Within PW91, a (110)-oriented surface of TiRuNiGa (space group P4mm) (6.5 Å film) is found to have a mean density of states in a window of roughly ±0.2 eV centred on E_F of 0.491 states/eV per atom.
Within r2SCAN, a Zr-for-Hf substitution in HfTa2C3 (space group I4/mmm) (11.1% Zr) is found to have a mean density of states in a window of roughly ±0.4 eV centred on E_F of 0.284 states/eV per atom.